B3 aluminium antimonide, Ir substituting for Al
functional: r²SCAN+rVV10
Bader charge of the Ir atom (defect charge +2): -0.61 e
Bader charge of the Ir atom (defect charge +1): -0.63 e
Bader charge of the Ir atom (defect charge 0): -0.68 e
Bader charge of the Ir atom (defect charge -1): -0.73 e